Simulation summary

At the r²SCAN level, HfIrPt2 [P4/mmm] shows a formation energy per atom of -1.0 eV atom⁻¹. At the r2SCAN+U level, Cr4O9Sr5 [Amm2] shows an average altermagnetic spin splitting of 0.000 eV, a largest altermagnetic splitting between spin-up and spin-down bands of 0.00 eV and a degree of spin polarisation of a current flowing in the best direction of 0.0 %. According to HSEsol, Cu2GeTe4Tl2 [Fmm2] has a computed direct gap Eg^dir of 0.70 eV, a density of 7.73 g/cm^3 and a signed distance to the hull of all other phases (positive above) of -5 meV per atom. According to GGA-PBE, AlAu2Zn [P4/mmm] has a formation energy per atom of -0.2 eV atom⁻¹.